{"compound": "Cu2CrSnS4", "space_group": "P-42m", "method": "N12", "net magnetic moment [μB/atom]": 0.48}
{"compound": "Co2PtNi3Al6", "space_group": "P2/m", "system": "(100) surface plane, d_slab = 12.2 Å", "method": "PBEsol", "net magnetic moment [μB/atom]": 0.04}
{"compound": "TaMn2Ge", "space_group": "Fm-3m", "method": "r2SCAN+rVV10", "net magnetic moment [μB/atom]": 1.29}
{"compound": "NaLiReI6", "space_group": "P312", "method": "r2SCAN+rVV10", "remark": "not the ground state", "net magnetic moment [μB/atom]": 0.33}
{"compound": "FeRh2Sn", "space_group": "I4/mmm", "system": "(100) surface plane, d_slab = 4.1 Å", "method": "HSE03", "net magnetic moment [μB/atom]": 1.21}
{"compound": "Hf4CoZn", "space_group": "P4/mmm", "method": "r2SCAN+rVV10", "net magnetic moment [μB/atom]": 0.14}
{"compound": "GdSI", "space_group": "Pmmn", "system": "sheet, 2 layers", "method": "HSE06+D3(BJ)", "net magnetic moment [μB/atom]": 2.33}
{"compound": "Rh2NiGe", "space_group": "Fm-3m", "system": "(110) surface, 8.3 Å film", "method": "r2SCAN", "net magnetic moment [μB/atom]": 0.44}